r²SCAN gives a neutral Zn vacancy defect in Cd₂HgZnSe₄ (P4̄m2, #115) (32-atom cell) a mean outward relaxation of the nearest neighbours around the defect of -0.068 Å and a greatest distance moved by any host atom of 0.094 Å.

PBEsol predicts that O-site Se (4-fold site) in Ca₅Ir₃O₁₂ (P6̄2m, #189) (1 in 24) has a density of states N(E) averaged over approximately EF ± 0.4 eV of 0.548 states/eV per atom.

r²SCAN gives Fe substituting for Pt in WPt2 (Immm) (1 in 18) a density of states N(E) averaged over approximately EF ± 0.4 eV of 0.511 states/eV per atom, a spin polarization P close to the Fermi level of -6.70 %, a total magnetization of the cell of 1.88 Bohr magnetons and a maximum local spin moment of 2.619 Bohr magnetons.

PBEsol predicts that a neutral C vacancy defect (site 1 of 2) in Zr₈C₃N₄ (C2/m, #12) (30-atom cell) has a density of states N(E) averaged over approximately EF ± 0.4 eV of 0.302 states/eV per atom.